Ti2VZn (P4/mmm) was studied in hybrid DFT (HSE06) (remark: doubtful: it includes the strain energy of another functional's geometry), where its formation energy equals -0.06 eV/atom.

ordered RbCl0.25Br0.75 (Pm-3m) was studied in vdW-DF2, where its formation energy equals -2.11 eV/atom.

HfVPd2Si4 (P4/mmm) was studied in DFT (r2SCAN), where its formation energy equals -0.39 eV/atom.

Within RPA@PBEsol, Ni3Pd (I4/mmm) (remark: doubtful: it includes the strain energy of another functional's geometry) is found to have a formation energy of -0.01 eV/atom.

Ga2AlN2As (P3m1) was studied in DFT (PBEsol), where its formation energy equals -0.42 eV/atom.

Be2ZnSSe2 (Cmc2_1) was studied in WC (remark: doubtful: it includes the strain energy of another functional's geometry), where its formation energy equals -0.84 eV/atom.

Within DFT (PBEsol), HfSnS2Se2 (C2/m) (remark: doubtful: it includes the strain energy of another functional's geometry) is found to have a formation energy of -0.88 eV/atom.

MgV2Rh3 (P4/mmm) was studied in rSCAN (remark: doubtful: it includes the strain energy of another functional's geometry), where its formation energy equals -0.46 eV/atom.

Within DFT (PBEsol), Ca2BiNbO6 (R-3) is found to have a formation energy of -2.54 eV/atom.

Within optB88-vdW, Pb3GeSe4 (R-3m) (remark: doubtful: it includes the strain energy of another functional's geometry) is found to have a formation energy of -0.48 eV/atom.

HfRh2Zn (Pmmm) was studied in DFT (r2SCAN), where its formation energy equals -0.85 eV/atom.

Within r²SCAN+SOC, In4Al2NP5 (Pm) (remark: doubtful: it includes the strain energy of another functional's geometry) is found to have a formation energy of -0.38 eV/atom.

Cu2ZnI4 (I-42m) was studied in DFT (PBEsol), where its formation energy equals -0.49 eV/atom.

Within PBEsol+D3, LiCaP (P63/mmc) is found to have a formation energy of -1.14 eV/atom.

Within vdW-DF3-opt1, SrCd2PbTeSe3 (Pm) is found to have a formation energy of -0.82 eV/atom.

Within SOGGA, Mg3InGaO6 (R3m) (remark: doubtful: it includes the strain energy of another functional's geometry) is found to have a formation energy of -2.26 eV/atom.

Within hybrid DFT (HSE06), LiZn2ScO4 (I-42m) is found to have a formation energy of -2.25 eV/atom.

Within r²SCAN+D3(BJ), Zr4PdAg (P4/mmm) is found to have a formation energy of -0.31 eV/atom.

Within r²SCAN+rVV10, Sc3Bi2 (R-3m) is found to have a formation energy of -0.57 eV/atom.

RuCo3Ni2 (P3m1) was studied in DFT (r2SCAN), where its formation energy equals 0.10 eV/atom.

W3VC2Si2 (P3m1) was studied in PET-OMat-S (machine-learned potential), where its formation energy equals -0.11 eV/atom.

Within DFT (r2SCAN), MgHgZnSe3 (P3m1) is found to have a formation energy of -0.83 eV/atom.

Within hybrid DFT (HSE06), NbSi3CGe3 (Pmm2) is found to have a formation energy of 0.27 eV/atom.

Hf2CrN (P6_3/mmc) was studied in DFT (r2SCAN) (remark: not the ground state), where its formation energy equals -0.77 eV/atom.

K2ZrF6 (P-31m) was studied in DFT (r2SCAN), where its formation energy equals -3.65 eV/atom.

Rb3VSe4 (I-43m) was studied in r²SCAN+SOC, where its formation energy equals -1.22 eV/atom.

Within DFT (r2SCAN), BaSrAuGe (R3m) is found to have a formation energy of -0.64 eV/atom.

Nb2W3Co4 (P-3m1) was studied in SevenNet-0 (machine-learned potential), where its formation energy equals -0.08 eV/atom.

Within DFT (PBEsol), CsTlBr2 (R-3m) is found to have a formation energy of -1.39 eV/atom.

ordered HfSi0.5Ge0.5 (Pmn2_1) was studied in DFT (PBEsol), where its formation energy equals -0.80 eV/atom.

Hf3ZrSn2C2 (P3m1) was studied in hybrid DFT (HSE06) (remark: doubtful: it includes the strain energy of another functional's geometry), where its formation energy equals -0.88 eV/atom.

ordered Mg0.2Hg0.4Zn0.4Se (I-4m2) was studied in MACE-MPA-0 (machine-learned potential), where its formation energy equals -0.61 eV/atom.